First-principles data

Al2Mo4O9 [P-3c1] was studied in r2SCAN+U, where its maximum magnetic moment on an individual atom equals 1.66 μ_B and its saturation magnetization equals 0.00 T.
Lu2O6Ru [P212121] was studied in r2SCAN, where its maximum magnetic moment on an individual atom equals 1.05 μ_B, its saturation magnetization equals 0.21 T and its energy of the lowest non-ferromagnetic order relative to the ferromagnetic state equals 4 meV per magnetic atom.
F8Mn3Pd [Cmmm] was studied in r2SCAN+U, where its maximum magnetic moment on an individual atom equals 4.27 μ_B, its saturation magnetization equals 0.22 T and its energy of the lowest non-ferromagnetic order relative to the ferromagnetic state equals -51 meV per magnetic atom.
Within r2SCAN+U, Mn2O12Zr5 [P-1] is found to have a maximum magnetic moment on an individual atom of 4.18 μ_B, a saturation magnetization of 0.00 T and an energy of the lowest non-ferromagnetic order relative to the ferromagnetic state of -2 meV per magnetic atom.